Calculated properties

Q: What does r2SCAN-L give for Mg₃InGaO₆ (R3m, No. 160) (element: Ga)?
A: The average ⁷¹Ga isotropic shielding is 1594 ppm and the Ga-71 chemical shielding spread between sites is 0 ppm.